[PBEsol] ordered Zr0.5Ti0.5Si2 [#22], neutral silicon vacancy (V_Si) (next to 9 Si, 3 Ti and 2 Zr), 36 atoms/cell: average outward movement of the atoms coordinating the defect site = -0.089 Å, largest displacement of a host atom = 1.284 Å
[PBE] TaC (tantalum carbide) [#186], neutral carbon vacancy (V_C) (site 1 of 2), 32 atoms/cell: average outward movement of the atoms coordinating the defect site = -0.158 Å, largest displacement of a host atom = 0.231 Å
[PBEsol] ordered ZnSe0.5Te0.5 [#160], neutral selenium vacancy (V_Se), 28 atoms/cell: average outward movement of the atoms coordinating the defect site = -0.010 Å, largest displacement of a host atom = 0.839 Å
[PBE] ordered Sn0.5Ge0.25Si0.25 [#160], neutral germanium vacancy (V_Ge), 28 atoms/cell: average outward movement of the atoms coordinating the defect site = -0.507 Å, largest displacement of a host atom = 2.156 Å
[PBE] ZrTiN2 [R-3m], neutral Ti vacancy, 28-atom cell: average outward movement of the atoms coordinating the defect site = 0.111 Å, largest displacement of a host atom = 0.120 Å
[PBE] Ba2AlTaO6 [P4/mmm], neutral Ba vacancy, 40-atom cell: average outward movement of the atoms coordinating the defect site = 0.028 Å, largest displacement of a host atom = 0.120 Å
[PBEsol] ordered Mg0.5Zn0.5O [#156], neutral magnesium vacancy (V_Mg), 36 atoms/cell: average outward movement of the atoms coordinating the defect site = 0.207 Å, largest displacement of a host atom = 0.232 Å
[PBE] rhombohedral bismuth ferrite, neutral iron vacancy (V_Fe), 30 atoms/cell: average outward movement of the atoms coordinating the defect site = 0.232 Å, largest displacement of a host atom = 0.280 Å
[PBE] ordered Sn0.5Si0.5C [#156], neutral silicon vacancy (V_Si) (site 1 of 3), 36 atoms/cell: average outward movement of the atoms coordinating the defect site = 0.469 Å, largest displacement of a host atom = 0.558 Å
[r2SCAN] frohbergite (iron ditelluride), neutral iron vacancy (V_Fe), 24 atoms/cell: average outward movement of the atoms coordinating the defect site = 0.047 Å, largest displacement of a host atom = 0.075 Å
[PBEsol] ordered In0.5Ga0.5BN2 [#82], neutral indium on the boron site (In_B) (site 2 of 2), 32 atoms/cell: average outward movement of the atoms coordinating the defect site = 0.409 Å, largest displacement of a host atom = 0.424 Å
[PBE] In2GaPAs2 [P3m1], neutral Ga-on-In antisite (next to 4 As), 24-atom cell: average outward movement of the atoms coordinating the defect site = -0.124 Å, largest displacement of a host atom = 0.160 Å